DFT results

At the r2SCAN level, a neutral iodine vacancy (next to 1 Mg and 2 V) in a sheet of magnesium vanadium iodide MgVI₄ (36-atom cell) shows an EA of 3.30 eV.
According to MS-PBEl, the (100) surface of HfSeTe (F-43m) (9.7 Å film) has an EA of 4.83 eV.
At the HSEsol level, the (0 1 0) surface plane of Y₄N₂Te₃ (C2/m, #12) (4.0 Å film) shows an EA of 3.22 eV.
At the HISS level, the (0 1 0) surface plane of FeSeS (P2₁/c, #14) (5.5 Å film) shows an EA of 3.81 eV.
According to HISS+SOC, the (1 0 0) surface plane of bismuth oxyselenide (C2/c, #15) (16.5 Å film) has an EA of 3.02 eV.
At the r2SCAN level, a neutral selenium-on-sulfur antisite defect in a sheet of Pb₃CdSSe₃ (32-atom cell) (remark: doubtful) shows an EA of 3.30 eV.
At the r2SCAN+D3(BJ) level, an ultrathin sheet of MgPSe₃ shows an EA of 3.74 eV.
According to r2SCAN+rVV10, an ultrathin sheet of TiGeTe₆ (C2/m, #12) (2 layers) has an EA of 4.42 eV.
According to PBEsol, the (100) surface of Cs2PtH4 (P42/mnm) (6.1 Å film) has an EA of 1.16 eV.
According to PBEsol, the (112̄0) surface plane of InAl₂PSb₂ (P3m1, #156) (10.7 Å film) has an EA of 4.29 eV.
At the HSE03 level, the (1 0 0) surface plane of Ba₂AgSbO₆ (I4/m, #87) (8.4 Å film) shows an EA of 5.14 eV.
At the r2SCAN level, the (112̄0) surface plane of Ta₃AsP₂ (P6̄m2, #187) (6.6 Å film) shows an EA of 4.45 eV.
According to HISS, the (101̄0) surface plane of calcium magnesium sulfide Ca₂MgS₃ (P3̄m1, #164) (10.1 Å film) has an EA of 2.89 eV.
At the HSEsol level, the (0 1 0) surface plane of ordered Ge₀.₅Si₀.₅O₂ (Cmmm, #65) (12.3 Å film) shows an EA of 4.66 eV.
At the PBEsol level, the (1 0 0) surface plane of Ni₂Ge₃O₈ (C2/m, #12) (14.1 Å film) shows an EA of 4.86 eV.
At the HSE06 level, the (010) surface of Sc3GaN4 (C2/m) (6.2 Å film) shows an EA of 1.90 eV.